Computed values

At the r2SCAN+rVV10 level, the (10-15) surface plane of LiSr$_{4}$BiTe$_{3}$ in No. 164 shows a γ$_{surf}$ of 0.5 J m⁻².
According to r2SCAN+rVV10, the (0001) surface plane of Ti$_{2}$Ga$_{3}$N in No. 164 has a γ$_{surf}$ of 1.1 J m⁻².